{"compound": "Si₃N₄ (silicon nitride)", "system": "recoil event initiated on the nitrogen sublattice, β-Si3N4 structure, on a threefold axis, bonded to 3 Si, 182-atom cell at 0 K, kicked about 3° off the line of one of its bonds, away from that neighbour, 58° from pointing at a bonded neighbour, 92° from the c axis, on a line that passes 1.2 Å from the N atom 2.5 Å ahead, one trajectory after a recoil of 17.2 eV", "method": "HSE06 on r2SCAN geometries", "remark": "not checked against measurements", "excess energy of the relaxed damaged cell over the undamaged cell [eV]": 8.44}